Simulation summary

(11-20) rhombohedral BaOsF₆ surface [R-3m, no. 166], 3.8 Å thick by r2SCAN → largest spin moment on one atom 1.210 μB
monoclinic Ru₈Al₁₅Sb [C2, no. 5] by PBEsol → largest spin moment on one atom 0.000 μB
(101) tetragonal Tl₂MnCl₂Br₄ surface [I4/mmm, no. 139], 11.4 Å thick by HSE06 → largest spin moment on one atom 3.394 μB
monoclinic SrCuNiF₆ [C2, no. 5] by HLE16 → largest spin moment on one atom 1.651 μB